We ran PBEsol on an α-In2Se3-type monolayer of AlInSe3 (Se-Al-Se-In-Se from the bottom) (the polar form is the one with its fourfold metal below, in the reversed form with its fourfold metal above, on the polar form's lattice) (remark: not checked against measurements) and found that its computed VBM–CBM gap is 1.37 eV.
We ran HSE06 on an Al dopant on a Si site adjacent to an Al dopant on a Si site (Al_{Si}–Al_{Si}) in zircon-type HfSiO4 (in its lowest form at each charge) (remark: not checked against measurements) and found that its lowest principal value of the force dipole tensor at defect charge q = 0 (positive when it dilates the crystal) is 5.8 eV, its intermediate eigenvalue of the elastic dipole tensor in charge state 0 (positive for lattice expansion) is 11.8 eV and its maximum eigenvalue of the elastic dipole tensor P_ij for q = 0 (positive = expansive) is 24.6 eV.